According to r2SCAN on r2SCAN+rVV10 geometries, a surface Hf atom (bonded to 5 O and F, and to C of the adsorbate; 3.3 Å below the adsorbate-free surface's top heavy atom) beside intact adsorbed GaMe3 on amorphous HfO2 with 6.7 F per nm² (coverage 0.84 per nm²) (remark: one small patch, and a learned potential made the glass; the surface is metastable, as it has a lower form) has a Q$_{Bader}$ of Hf (ground state) of 2.62 e and a Bader charge of Hf with the core hole (hole charge included) of 2.72 e.

At the r2SCAN+rVV10 level, a C atom (in a molecule with no bond to the surface; bonded to 2 H, C and Zn; one of 2 alike) of intact adsorbed ZnEt2 on α-cristobalite SiO$_2$(101) slab terminated by 2.4 Me3SiO and 2.4 OH groups per nm² of surface (surface concentration Γ = 0.61 nm⁻²) (remark: one of several forms of this termination) shows a d(C–H) of 1.10 Å, a bond length d(C-C) of 1.53 Å, a d(C–Zn) of 1.95 Å and a z coordinate relative to the highest non-hydrogen atom of the slab without adsorbate of -0.3 Å.